Calculations on NH4VBr3 [P6_3] with DFT-HSE06 yield a sizes of the largest moments within atomic spheres (V) of 2.54 μB.